Simulation summary

ωB97X-D3(BJ) predicts that the transition state of the gas-phase oxidative addition Rh(MeCp) + Si2H6 → Rh(MeCp)(SiH3)2 (step 2 of 2 on the triplet surface) has a scissile Si–Si bond distance of 2.34 Å, a Mayer BO for the Si-Si bond that undergoes cleavage of 0.87, a Rh–Si distance for the shorter bond formed in the reaction of 2.37 Å, a Mayer bond order (MBO) of the shorter Rh–Si bond made in the reaction of 0.59, a bond distance d_Rh–Si of the longer bond created by the reaction of 2.68 Å and a Mayer bond order of the longer Rh-Si bond formed in the reaction of 0.32.
B3LYP-D4/C-PCM gives the transition state in the aqueous oxidation of the Si-Si bond of Si(SiH3)3-SiH3 (a cluster model of silicon) by peracetic acid (3 further explicit waters, etchant at 1 mol/L, one-step oxidation; at this point: 2 Si-O bonds form, Si-Si breaks, O-O breaks and 3 H transfers) a distance between the central Si and the leaving Si of 2.442 Å, an imaginary frequency magnitude of 485 cm-1, a length of the forming Si–O bond of 2.625 Å and an angle of the bond being formed to the leaving-group bond of 43 degrees.
ωB97X-D3(BJ) predicts that an intermediate of the gas-phase oxidative addition CoCp(CO) + Si2H6 → Co(SiH3)2Cp(CO) (S = 1, with both the original and the newly formed bonds) has a scissile Si–Si bond distance of 2.31 Å, a Mayer BO for the Si-Si bond that undergoes cleavage of 0.91, a Co-Si bond distance (bond that forms during the reaction) of 2.63 Å and a Mayer bond order of the Co–Si bond formed in the reaction of 0.26.
ωB97X-D3(BJ) gives the gas-phase oxidative addition Ir(C2H4)Cp + Si2H6 → Ir(C2H4)(SiH3)2Cp a Si–Si distance of the broken bond in the product of 2.96 Å, a Mayer bond index of the former Si–Si bond in the product of 0.17, a Ir-Si distance (shorter new bond in the product) of 2.33 Å, a Ir-Si Mayer bond order (shorter new bond in the product) of 0.90, a Ir-Si distance (longer new bond in the product) of 2.34 Å and a Ir-Si Mayer bond order (longer new bond in the product) of 0.87.